DFT results

Task: estimate the SOGGA result for Ti4C2PSe(11-20) surface (P-6m2) (6.4 Å slab).
Answer: E_vac − E_F 4.27 eV

Q: What does vdW-DF3-opt1 give for MgIn2GeO6 (R3)?
A: The calculated maximum gap around the Fermi energy is 2.122 eV and the calculated HOMO-LUMO energy gap ΔE_HL is 2.122 eV.

Q: What does HSE06+D3(BJ) give for NbW2ReSe8 (Imm2)?
A: The calculated maximum gap around the Fermi energy is 1.159 eV and the calculated HOMO-LUMO energy gap ΔE_HL is 1.159 eV.

Q: What does GGA-PBEsol give for a Zn atom occupying an Al lattice site (ZnAl) in antiperovskite Y3AlC (1 out of 8)?
A: The ΔE_sub is 1.00 eV.

Q: What does AM05 give for Pd3NiGe4 (Pm)?
A: The density of electronic states g(E) within roughly 0.4 eV on either side of the Fermi level is 0.307 states/eV per atom.

Task: estimate the vdW-DF-C09 result for a neutral Li interstitial defect (Li_i) in CuGaSiSe4 (I-4) (cell size N_atoms = 35).
Answer: calculated maximum gap around the Fermi energy 1.482 eV and calculated HOMO-LUMO energy gap ΔE_HL 0.000 eV

Task: estimate the GGA-PBEsol result for Sn2PbCdS4 (P4/mmm).
Answer: density of electronic states g(E) within roughly 0.4 eV on either side of the Fermi level 0.146 states/eV per atom

Task: estimate the HSE result for LaSc3Al8 (P3m1).
Answer: density of electronic states g(E) within roughly 0.4 eV on either side of the Fermi level 0.457 states/eV per atom

Task: estimate the HSE result for CaMgV4O10 (Amm2).
Answer: conduction-band effective mass 2.68 m_e

Q: What does HSE give for YZnAsO(11-20) surface (R-3m) (9.8 Å slab)?
A: The VBM depth below vacuum is 4.37 eV.

Q: What does GGA-PBEsol give for a neutral O vacancy (VO) (site 1 of 3) in BaNbP2O8 (C2/m) (cell size N_atoms = 36)?
A: The density of electronic states g(E) within roughly 0.4 eV on either side of the Fermi level is 0.320 states/eV per atom.

Task: estimate the HSE12s result for the (110) surface of CaBi2O4 (Fdd2) (8.2 Å film).
Answer: VBM depth below vacuum 4.42 eV

Task: estimate the HSE result for a neutral O vacancy (VO) (site 5 of 5) in H2CuSeO5 (P-1) (36-atom supercell, referenced to the pure elements) (remark: doubtful: it includes the strain energy of another functional's geometry).
Answer: formation energy 0.97 eV

Q: What does HSE give for the (110) surface of TaNbNi (Fmmm) (8.4 Å film)?
A: The calculated E_gap is 0.00 eV.

Task: estimate the HSE result for the (110) surface of RhCo (I41/amd) (7.7 Å film) (remark: doubtful: it includes the strain energy of another functional's geometry).
Answer: γ_surf 1.96 J/m²

Q: What does optB88-vdW give for the (111) surface of Rb2WBr6 (Fm-3m) (11.9 Å film)?
A: The density of electronic states g(E) within roughly 0.2 eV on either side of the Fermi level is 1.315 states/eV per atom.

Q: What does DD-r2SCANH give for a neutral Be vacancy (VBe) (next to 3 S and 1 Se) in Be2Zn3S3Se2 (R3m) (cell size N_atoms = 40)?
A: The calculated maximum gap around the Fermi energy is 3.044 eV, the calculated HOMO-LUMO energy gap ΔE_HL is 0.044 eV, the net spin magnetization integrated over the cell is 2 Bohr magnetons and the largest local magnetic moment (spin contribution) is 0.297 Bohr magnetons.

Task: estimate the GGA-PBEsol result for an Ag atom occupying a Ni lattice site (AgNi) (site 4 of 5) in PtNi7Ge8 (Cm) (1 out of 14).
Answer: density of electronic states g(E) within roughly 0.4 eV on either side of the Fermi level 0.335 states/eV per atom

Task: estimate the MACE-MPA-0 (machine-learned potential) result for a neutral O interstitial in Pd5Cu4 (I4/mmm) (27-atom cell, Cu-rich).
Answer: formation energy 0.46 eV

Task: estimate the HSE result for ZrTi2Fe3 (P4/mmm) (remark: doubtful).
Answer: density of electronic states g(E) within roughly 0.4 eV on either side of the Fermi level 0.164 states/eV per atom

Q: What does GGA-PBEsol give for a neutral F interstitial in CsHgAlF6 (P312) (27-atom cell, from the pure elements) (remark: doubtful)?
A: The formation energy is 0.29 eV.

Q: What does TASK give for scheelite-type CaMoO4 (I41/a)?
A: The hole effective mass (harmonic mean over directions) is 1.967 m_e.

Q: What does HSE give for Al2SiSe (I-42d)?
A: The conduction-band effective mass is 0.35 m_e.

Q: What does SevenNet-l3i5 (machine-learned potential) give for YbCu2Si2 (I4/mmm)?
A: The mean atomic volume is 16.0 Å3/atom.

Q: What does r²SCAN give for a neutral native Na interstitial (Na_i) in beta-NaN3 (nitrogen-rich, 32 atoms/cell)?
A: The formation energy is 2.25 eV.

Task: estimate the HSE result for a neutral Al vacancy (VAl) in Mg3ZnAl3Ge2 (P31m) (cell size N_atoms = 27).
Answer: density of electronic states g(E) within roughly 0.4 eV on either side of the Fermi level 0.229 states/eV per atom

Q: What does vdW-DF-cx give for Au substituting for Hf (4-fold site) in Hf3Si2 (P4/mbm) (1 in 24) (remark: doubtful: it includes the strain energy of another functional's geometry)?
A: The ΔE_sub is 0.82 eV.

Task: estimate the HISS result for CdO(110) surface (I4/m) (12.8 Å slab) (remark: doubtful: it includes the strain energy of another functional's geometry).
Answer: γ_surf 0.46 J/m²
Experiment gives CdO (Fm-3m) a mean surface energy of 0.5 J/m² (rough surface enthalpy from heat of dissolution of powder, heat of solution calorimetry).

Q: What does HSE give for Sc4InGaN2(11-20) surface (P-6m2) (6.4 Å slab)?
A: The E_vac − E_F is 2.97 eV.

Task: estimate the GGA-PBEsol result for chalcopyrite CuInS2 (I-42d).
Answer: G_Hill 26.78 GPa, Young's modulus E in the Hill approximation 71.91 GPa, C11 96.80 GPa, C12 64.99 GPa, C13 66.05 GPa and C33 97.92 GPa

Q: What does PET-OMat-S (machine-learned potential) give for MoPt6Ni5(001) surface (Immm) (17.1 Å slab)?
A: The γ_surf is 2.03 J/m².

Task: estimate the r²SCAN result for Co3Pd5Ni2 (P3m1).
Answer: C13 130.0 GPa, C33 308.6 GPa, C44 49.93 GPa, largest local magnetic moment (spin contribution) 2.222 Bohr magnetons and ν_VRH 0.354